When CoNi₂B₃ (Amm2, No. 38) is calculated with MACE-MPA-0 (machine-learned potential), the energy of formation is -0.3 eV per atom.
When wurtzite MgTe (P63mc) (-1.5% biaxial strain in the (0001) plane) is calculated with PBE (remark: without LO-TO splitting), the top optical phonon is 263 cm⁻¹.